First-principles data

compound, space group, theory, remark, result
Ba2Bi2O2S3, C2/m, r²SCAN+rVV10, -, maximum phonon frequency 592 cm⁻¹; highest LO phonon frequency at Γ 592 cm⁻¹; arithmetic mean of the phonon frequencies 183 cm⁻¹; Debye temperature from the mean phonon frequency 351 K; maximum phonon gap 172 cm⁻¹; vibrational energy at 0 K 34.0 meV atom⁻¹
Co3Ni4, I4/mmm, DFT-r2SCAN, -, maximum phonon frequency 293 cm⁻¹; arithmetic mean of the phonon frequencies 207 cm⁻¹; Debye temperature from the mean phonon frequency 397 K; maximum phonon gap 0 cm⁻¹; vibrational energy at 0 K 38.5 meV atom⁻¹; isochoric specific heat capacity (298 K) 0.389 J g⁻¹ K⁻¹
α-gallium trifluoride, -, DFT-r2SCAN, -, maximum phonon frequency 666 cm⁻¹; highest LO phonon frequency at Γ 666 cm⁻¹; arithmetic mean of the phonon frequencies 316 cm⁻¹; Debye temperature from the mean phonon frequency 606 K; maximum phonon gap 16 cm⁻¹; vibrational energy at 0 K 58.7 meV atom⁻¹
CuCdAlS3, Cm, DFT-r2SCAN, -, maximum phonon frequency 502 cm⁻¹; highest LO phonon frequency at Γ 502 cm⁻¹; arithmetic mean of the phonon frequencies 222 cm⁻¹; Debye temperature from the mean phonon frequency 427 K; maximum phonon gap 21 cm⁻¹; vibrational energy at 0 K 41.4 meV atom⁻¹
K2HgSnSe4, I-42m, r²SCAN+rVV10, -, maximum phonon frequency 253 cm⁻¹; highest LO phonon frequency at Γ 253 cm⁻¹; arithmetic mean of the phonon frequencies 116 cm⁻¹; Debye temperature from the mean phonon frequency 222 K; maximum phonon gap 31 cm⁻¹; vibrational energy at 0 K 21.6 meV atom⁻¹
AgIn2SbTe2, Cmc21, r²SCAN+rVV10, "may be too low, without LO-TO splitting", maximum phonon frequency 193 cm⁻¹
AgB2S4O16, P-1, DFT-r2SCAN, -, maximum phonon frequency 1404 cm⁻¹; highest LO phonon frequency at Γ 1403 cm⁻¹; arithmetic mean of the phonon frequencies 572 cm⁻¹; Debye temperature from the mean phonon frequency 1097 K; maximum phonon gap 138 cm⁻¹; vibrational energy at 0 K 106.4 meV atom⁻¹
pyrochlore iron trifluoride, -, r²SCAN+U, -, maximum phonon frequency 646 cm⁻¹; highest LO phonon frequency at Γ 622 cm⁻¹; arithmetic mean of the phonon frequencies 294 cm⁻¹; Debye temperature from the mean phonon frequency 565 K; maximum phonon gap 98 cm⁻¹; vibrational energy at 0 K 54.8 meV atom⁻¹
Cr3O4, I41/amd, r²SCAN+U, -, maximum phonon frequency 664 cm⁻¹; highest LO phonon frequency at Γ 657 cm⁻¹; arithmetic mean of the phonon frequencies 389 cm⁻¹; Debye temperature from the mean phonon frequency 746 K; maximum phonon gap 0 cm⁻¹; vibrational energy at 0 K 72.3 meV atom⁻¹
SrSnSiO5, C2/c, DFT-r2SCAN, -, maximum phonon frequency 981 cm⁻¹; highest LO phonon frequency at Γ 981 cm⁻¹; arithmetic mean of the phonon frequencies 414 cm⁻¹; Debye temperature from the mean phonon frequency 793 K; maximum phonon gap 160 cm⁻¹; vibrational energy at 0 K 76.9 meV atom⁻¹
C2H8Cl2MnN4O2, Iba2, r²SCAN+rVV10, -, maximum phonon frequency 3644 cm⁻¹; highest LO phonon frequency at Γ 3644 cm⁻¹; arithmetic mean of the phonon frequencies 1034 cm⁻¹; Debye temperature from the mean phonon frequency 1983 K; maximum phonon gap 1667 cm⁻¹; vibrational energy at 0 K 192.2 meV atom⁻¹
HgCdTeS, R3m, r²SCAN+rVV10, "may be too low, without LO-TO splitting", maximum phonon frequency 265 cm⁻¹
orthorhombic zinc silicon nitride, -, DFT-r2SCAN, -, maximum phonon frequency 1022 cm⁻¹; highest LO phonon frequency at Γ 1022 cm⁻¹; arithmetic mean of the phonon frequencies 501 cm⁻¹; Debye temperature from the mean phonon frequency 960 K; maximum phonon gap 54 cm⁻¹; vibrational energy at 0 K 93.1 meV atom⁻¹
BiAs3Se6, P21/m, r²SCAN+rVV10, -, maximum phonon frequency 260 cm⁻¹; highest LO phonon frequency at Γ 259 cm⁻¹; arithmetic mean of the phonon frequencies 124 cm⁻¹; Debye temperature from the mean phonon frequency 237 K; maximum phonon gap 0 cm⁻¹; vibrational energy at 0 K 23.0 meV atom⁻¹
LiBa2Fe2N3, C2/c, DFT-r2SCAN, -, maximum phonon frequency 634 cm⁻¹; highest LO phonon frequency at Γ 634 cm⁻¹; arithmetic mean of the phonon frequencies 286 cm⁻¹; Debye temperature from the mean phonon frequency 549 K; maximum phonon gap 84 cm⁻¹; vibrational energy at 0 K 53.2 meV atom⁻¹
MgZn3S4, I-42m, DFT-r2SCAN, -, maximum phonon frequency 395 cm⁻¹; highest LO phonon frequency at Γ 395 cm⁻¹; arithmetic mean of the phonon frequencies 223 cm⁻¹; Debye temperature from the mean phonon frequency 427 K; maximum phonon gap 39 cm⁻¹; vibrational energy at 0 K 41.4 meV atom⁻¹
CrTiAsO6, P-31c, r²SCAN+U, -, maximum phonon frequency 761 cm⁻¹; arithmetic mean of the phonon frequencies 431 cm⁻¹; Debye temperature from the mean phonon frequency 827 K; maximum phonon gap 0 cm⁻¹; vibrational energy at 0 K 80.2 meV atom⁻¹; isochoric specific heat capacity (298 K) 0.577 J g⁻¹ K⁻¹
CrSbS4, C2/m, r²SCAN+rVV10, -, maximum phonon frequency 383 cm⁻¹; highest LO phonon frequency at Γ 379 cm⁻¹; arithmetic mean of the phonon frequencies 235 cm⁻¹; Debye temperature from the mean phonon frequency 451 K; maximum phonon gap 0 cm⁻¹; vibrational energy at 0 K 43.7 meV atom⁻¹
Y2MnScS6, P21/c, DFT-r2SCAN, "may be too low, without LO-TO splitting", maximum phonon frequency 370 cm⁻¹
InAlSb2, P-4m2, r²SCAN+rVV10, -, maximum phonon frequency 323 cm⁻¹; highest LO phonon frequency at Γ 322 cm⁻¹; arithmetic mean of the phonon frequencies 158 cm⁻¹; Debye temperature from the mean phonon frequency 302 K; maximum phonon gap 80 cm⁻¹; vibrational energy at 0 K 29.3 meV atom⁻¹
PdInF6, P-1, DFT-r2SCAN, -, maximum phonon frequency 613 cm⁻¹; highest LO phonon frequency at Γ 612 cm⁻¹; arithmetic mean of the phonon frequencies 270 cm⁻¹; Debye temperature from the mean phonon frequency 519 K; maximum phonon gap 47 cm⁻¹; vibrational energy at 0 K 50.3 meV atom⁻¹
MgCdO2, Cm, DFT-r2SCAN, -, maximum phonon frequency 630 cm⁻¹; highest LO phonon frequency at Γ 630 cm⁻¹; arithmetic mean of the phonon frequencies 329 cm⁻¹; Debye temperature from the mean phonon frequency 631 K; maximum phonon gap 0 cm⁻¹; vibrational energy at 0 K 61.2 meV atom⁻¹
Zn2SnSiP4, I-4, DFT-r2SCAN, -, maximum phonon frequency 476 cm⁻¹; highest LO phonon frequency at Γ 475 cm⁻¹; arithmetic mean of the phonon frequencies 253 cm⁻¹; Debye temperature from the mean phonon frequency 485 K; maximum phonon gap 66 cm⁻¹; vibrational energy at 0 K 47.0 meV atom⁻¹
Ba3Ta4O12, Im-3m, DFT-r2SCAN, "may be too low, without LO-TO splitting", maximum phonon frequency 803 cm⁻¹
BiCO3, R-3m, r²SCAN+rVV10, -, maximum phonon frequency 1533 cm⁻¹; highest LO phonon frequency at Γ 1528 cm⁻¹; arithmetic mean of the phonon frequencies 509 cm⁻¹; Debye temperature from the mean phonon frequency 976 K; maximum phonon gap 413 cm⁻¹; vibrational energy at 0 K 94.6 meV atom⁻¹
Mg2NiNb2O8, C2/c, r²SCAN+U, -, maximum phonon frequency 864 cm⁻¹; arithmetic mean of the phonon frequencies 386 cm⁻¹; Debye temperature from the mean phonon frequency 741 K; maximum phonon gap 0 cm⁻¹; vibrational energy at 0 K 71.8 meV atom⁻¹; isochoric specific heat capacity (298 K) 0.571 J g⁻¹ K⁻¹
RhBO3, R-3c, DFT-r2SCAN, -, maximum phonon frequency 1347 cm⁻¹; highest LO phonon frequency at Γ 1330 cm⁻¹; arithmetic mean of the phonon frequencies 576 cm⁻¹; Debye temperature from the mean phonon frequency 1104 K; maximum phonon gap 265 cm⁻¹; vibrational energy at 0 K 107.0 meV atom⁻¹
Bi3InSn2Se8, C2/m, r²SCAN+rVV10, -, maximum phonon frequency 198 cm⁻¹; highest LO phonon frequency at Γ 198 cm⁻¹; arithmetic mean of the phonon frequencies 105 cm⁻¹; Debye temperature from the mean phonon frequency 202 K; maximum phonon gap 0 cm⁻¹; vibrational energy at 0 K 19.6 meV atom⁻¹
monoclinic Cu2SiS3, -, DFT-r2SCAN, -, maximum phonon frequency 581 cm⁻¹; highest LO phonon frequency at Γ 581 cm⁻¹; arithmetic mean of the phonon frequencies 243 cm⁻¹; Debye temperature from the mean phonon frequency 466 K; maximum phonon gap 46 cm⁻¹; vibrational energy at 0 K 45.2 meV atom⁻¹
Mn3(P2O7)2, P-1, r²SCAN+U, "has imaginary modes; may be too low, without LO-TO splitting", maximum phonon frequency 1206 cm⁻¹
K2CaSi2O5(CO3), P6322, DFT-r2SCAN, -, maximum phonon frequency 1542 cm⁻¹; highest LO phonon frequency at Γ 1531 cm⁻¹; arithmetic mean of the phonon frequencies 472 cm⁻¹; Debye temperature from the mean phonon frequency 906 K; maximum phonon gap 309 cm⁻¹; vibrational energy at 0 K 87.8 meV atom⁻¹
InSnTe, R-3m, r²SCAN+rVV10, "Its ground state's k-mesh showed a far wider gap than its calculated bands have, so these runs had an insulator's smearing and k-points, and their numbers may be far off; may be too low, without LO-TO splitting", maximum phonon frequency 203 cm⁻¹